Within DFT-r2SCAN, NiZr2As2 (No. 194) is found to have an average volume of zirconium atoms by Bader partitioning of 14.3 Å3, an average volume of nickel atoms by Bader partitioning of 13.4 Å3 and an average volume of arsenic atoms by Bader partitioning of 22.8 Å3.
Ca8As5H (No. 82) was studied in r2SCAN+rVV10, where its effective mass of conduction electrons within the a–b plane equals 2.9 mₑ and its electron effective mass along [001] equals 1.8 mₑ.
Ga6PtCa2 (No. 164) was studied in DFT-r2SCAN, where its E_f equals -0.57 eV/atom.
Within DFT-r2SCAN, Mn2GaCr3Se8 (R-3m) is found to have a volume of 21.8 A^3/atom.
GdCoH6 (R-3m) was studied in DFT-r2SCAN, where its elastic stiffness C11 equals 183 GPa, its elastic stiffness C12 equals 46.2 GPa, its elastic stiffness C13 equals 41.0 GPa, its elastic stiffness C33 equals 143 GPa, its elastic stiffness C44 equals 44.2 GPa and its elastic stiffness C14 equals -1.7 GPa.
PuRb2CsI8 (No. 10) was studied in r2SCAN+U, where its absolute value of eQV_zz/h at the rubidium nucleus equals 3.71 MHz and its frequency of the uppermost Rb NQR line equals 2.12 MHz.
Cd4MgCa (No. 12) was studied in DFT-r2SCAN, where its plasma frequency equals 6.29 eV, its RMS Fermi velocity equals 9.61 ×10⁵ m/s, its λ × ρ0 equals 12.4 ×10⁻¹⁶ Ω m², its lowest plasma frequency ωp equals 6.17 eV, its highest plasma frequency ωp in any direction equals 6.50 eV and its resistivity scaling figure of merit ρλ for the best axis equals 12.3 ×10⁻¹⁶ Ω m².
Al3NiAc4O12 (No. 139) was studied in r2SCAN+U, where its electric field gradient Vzz at Ni equals -8.74 ×10²¹ V/m², its asymmetry parameter η of the Ni EFG tensor equals 0.00, its absolute value of eQV_zz/h at the nickel nucleus equals 34.2 MHz, its frequency of the uppermost Ni NQR line equals 17.1 MHz, its electric field gradient Vzz at Ac equals -2.54 ×10²¹ V/m² and its asymmetry parameter η of the Ac EFG tensor equals 0.40.
VSr2BaF8 (No. 10) was studied in r2SCAN+U, where its calculated lowest direct bandgap equals 2.54 eV.
Pu3Cl3F5 (P-62m) was studied in DFT-r2SCAN, where its N(EF) with SOC equals 0.76 per eV per atom.
Within DFT-r2SCAN, the 197Au nuclear gamma resonance (NGR) spectrum of Au2MgY (No. 225) is found to have a quadrupole splitting (QS) at the Au site of 0.00 mm/s.
La2SbP (No. 123) was studied in r2SCAN+rVV10, where its average volume of lanthanum atoms by Bader partitioning equals 23.6 Å3, its average volume of antimony atoms by Bader partitioning equals 41.3 Å3 and its average volume of phosphorus atoms by Bader partitioning equals 37.1 Å3.